Computed values

r²SCAN+U run on triclinic Ca2Fe3O8 (space group No. 2), neutral O vacancy (V_O), 2i, frac. coords. 0.39 0.17 0.22, μ_O at the O-rich limit finished: defect formation enthalpy ΔHf = 1.26 eV
r²SCAN run on monoclinic Zr3O3N2 (space group No. 8) finished: E_above_hull = 3 meV per atom, cohesion energy = 7.30 eV/atom, mass density = 5.08 g/cm^3
HSE run on orthorhombic ordered Cd0.2Zn0.8Se0.8S0.2(152) surface (space group No. 44), CdZn4Se4S-terminated, with CdZn4Se4S beneath, from the bulk band edges finished: E_vac − E_VBM = 6.38 eV
r²SCAN+rVV10 run on Pb0.873Sn0.127S (space group No. 225), random-alloy phase finished: average lead–sulfur nearest-neighbour (NN) separation = 2.97 Å, average tin–sulfur nearest-neighbour (NN) separation = 2.92 Å
r²SCAN+rVV10 run on trigonal Ta2CS2 (space group No. 164) finished: layer strain upon isolation from the bulk = 0.0 %, interlayer d-spacing of the bulk = 8.62 Å, min. interlayer contact length = 3.59 Å
r²SCAN with HSE06 band edges run on monoclinic AlNbO4, Cl incorporated on the O sublattice (Cl_O), on the 4i (0.37, 0, 0.81) site (remark: further charges may be stable) finished: spectral width of the emission at T = 300 K (h⁺ capture, initial q = 0) = 0.69 eV
r²SCAN run on cubic LaRhSi(110) surface (space group No. 198), La-terminated, with LaRhSi beneath finished: shift of the outer La atoms toward the vacuum, relative to the slab midplane = -0.22 Å
r²SCAN run on NiRu3Al4 (space group Pmmm), (001) surface, ending in Al over Ru finished: WF = 4.80 eV
HSE run on orthorhombic ordered W0.5Mo0.5S2 (space group No. 35), S vacancy (V_S), 4e (0, 0.12, 0.33) finished: (-/0) CTL above the VBM = 0.85 eV, (-/0) CTL below the CBM = 0.68 eV
r²SCAN+U run on Zr2MoO6 (space group P-1), (201) surface, ending in Zr2MoO6 over Zr2MoO6, from the bulk band edges finished: E_vac − E_VBM = 4.16 eV
r²SCAN with HSE06 band edges run on monoclinic Ba2Ti4O9F2 (space group No. 12), N incorporated on the O sublattice (N_O), on the 4i (0.35, 0, 0.44) site finished: unpaired-spin count for q = +1 = 0.00, unpaired-spin count for q = 0 = 1, unpaired-spin count for q = -1 = 0.00
HSE run on hexagonal LaHPo (space group No. 187), Ti incorporated on the La sublattice (Ti_La) finished: (0/+) CTL above the VBM = 1.07 eV, (0/+) CTL below the CBM = 1.16 eV, (-/0) CTL above the VBM = 1.60 eV, (-/0) CTL below the CBM = 0.63 eV